Simulation summary

Calculations on the gas-phase reaction Sn(dmae)2 → Sn(dmae) + dmae (dmae: 2-dimethylaminoethoxo) with a collision-limit estimate on PBE0-D3(BJ) (remark: not checked against measurements) yield an upper limit of log10 k∞ (k∞ in s⁻¹) at 200 °C of -18.4, an upper limit of log10 k∞ (k∞ in s⁻¹) at 300 °C of -11.4 and an upper limit of log10 k∞ (k∞ in s⁻¹) at 400 °C of -6.5.

With HISS + transition-state theory with a kT/h prefactor, we obtain for host Zn-O bond close to the interface of an amorphous HfO2 film on amorphous InGa3Zn2O8 (0.3 Å into the amorphous HfO2 from interface 1, total charge 0, reaction: Zn-O + H2O → Zn-OH + H-O) (remark: one path at one site in one model; an end point may not be fully relaxed; not checked against measurements) a base-10 logarithm of the zero-point-corrected forward rate in s⁻¹ at 125 °C of -2.2 and a base-10 logarithm of the zero-point-corrected forward rate in s⁻¹ at 400 °C of 4.2.

With rev-vdW-DF2//r2SCAN+rVV10, we obtain for acetic acid adsorbed on model ruthenium native oxide, disordered RuO2 on Ru(0001), OH density 3.8 per nm² (1.57 nm² of surface per supercell) (remark: not checked against measurements; its electronic state is in doubt; one patch of a glass that a learned potential made) a molecular ΔE_ads (negative for binding) of -1.23 eV.

Calculations on tetragonal (P4mm) PbZr0.5Ti0.5O3(001) sandwiched between short-circuited Al(001) electrodes (17 cation planes thick, ending in (Zr,Ti)O2, ordered alloy, fcc Al strained to fit the film, abrupt single-domain model, planes counted from the interface that the polarization points away from) with r2SCAN+rVV10 (remark: not checked against measurements) yield a DOS at the Fermi level in cation layer 13 of 0.00024 per eV per cation, a DOS at the Fermi level in cation layer 14 of 0.00018 per eV per cation, a DOS at the Fermi level in cation layer 15 of 0.0051 per eV per cation, a DOS at the Fermi level in cation layer 16 of 0.0097 per eV per cation and a DOS at the Fermi level in cation layer 17 of 0.38 per eV per cation.

Calculations on an intermediate in the gas-phase exchange of ligands between Nb(CH3)3Cl2 and BH3 to give NbH(CH3)3Cl and BH2Cl (spin singlet, original and newly formed bonds coexisting) with PBE0-D3(BJ)//ωB97X-D3(BJ) (remark: not checked against measurements) yield a ΔH_298 with respect to the isolated reactants of -98.3 kJ mol⁻¹.

With r²SCAN, we obtain for an In atom (bonded to 4 O; 2.68 Å from the defect) at an O vacancy holding two H (charge +2; as one H on metal and a hydroxyl; the missing O was bonded to 2 Ga and 1 Zn; nearest metals Ga at 1.9 Å, Ga at 1.9 Å, Zn at 2.6 Å, In at 3.6 Å and Ga at 3.8 Å) in amorphous InGaZnO4 of low density (5.24 g/cm³) (remark: such values missed their lab check, which had only other elements; a learned potential made the glass) a ¹¹⁵In nuclear quadrupole coupling constant (C_Q) of 229 MHz and a quadrupolar asymmetry of 0.84.

With r²SCAN, we obtain for CsCl-type LuHg in Pm-3m (r2SCAN structure) a ballistic conductance per unit area across the (001) plane of 0.541 ×10¹⁵ S/m², a ballistic conductance per unit area across the (110) plane of 0.639 ×10¹⁵ S/m² and a ballistic conductance per unit area across the (111) plane of 0.681 ×10¹⁵ S/m².

Calculations on the reaction PH2* → PH* + H* (decomposition of an adsorbed fragment; the group's H moves to a surface Si atom that is two bonds from its site, and its P atom bonds to a surface Si atom that is two bonds from its site) at the two atoms of one dimer (Si-PH2 and Si-H) on otherwise clean silicon (001)-2×1 surface with one phosphorus atom just beneath the site (slab model with a 2.36 nm² lateral cell) with RPBE//r2SCAN+rVV10 (remark: not checked against measurements; a bare dimer is flat rather than buckled in some state) yield a reaction energy (ΔE_rxn) of -0.11 eV and a ΔEr to the product at the lowest-energy site found of -0.74 eV.

Calculations on the reaction AlH3(N(CH3)3)* → AlH2(N(CH3)3)* + H* on Al-terminated θ-CuAl2(001) precovered with 8.2 Cl per nm² (slab area 1.46 × 10⁻¹⁴ cm² per cell) with harmonic transition-state theory on optB88-vdW//rev-vdW-DF2 (remark: the same calculation in rev-vdW-DF2 missed its lab check on clean surfaces' barriers; the saddle has no imaginary mode on a rigid slab; the surface itself rearranges; the layer rearranges into a higher form than its reference, and a lower one may exist; any barrier to entering the layer is left out; may be too fast, as any rise to the separated fragments isn't counted) yield a log10 of the reactive sticking probability at 300 °C, assuming no blocking by the layer of 0.0.

With RPBE on r2SCAN geometries, we obtain for Sn_Ta substitutional defect in amorphous Ta4N5 (average over sites) (remark: not checked against measurements; a learned potential made the glass) a substitution energy relative to bulk Sn and bulk Ta of 3.22 eV.

With PBE0-D3(BJ)//ωB97X-D3(BJ), we obtain for the gas-phase dissociative ionization e⁻ + MoCp2Br → MoCpBr + Cp⁺ + 2 e⁻ (remark: not checked against measurements) a minimum energy thermochemically required for the reaction at 0 K of 11.82 eV.

With transition-state theory on rev-vdW-DF2//r2SCAN+rVV10, we obtain for MoO2Cl2 adsorbed on clean Ru(0001) (1.01 nm² of surface per supercell) (remark: this method missed its lab check on desorption; the adsorbed molecule has a nearly broken bond) a kB T² d ln k_des/dT for molecular desorption at 250 °C of 2.97 eV, a 150 °C rate constant for desorption as the intact molecule, as log10(k/s⁻¹) of -17.6, a 250 °C rate constant for desorption as the intact molecule, as log10(k/s⁻¹) of -10.8, a 350 °C rate constant for desorption as the intact molecule, as log10(k/s⁻¹) of -6.2 and a 450 °C rate constant for desorption as the intact molecule, as log10(k/s⁻¹) of -3.0.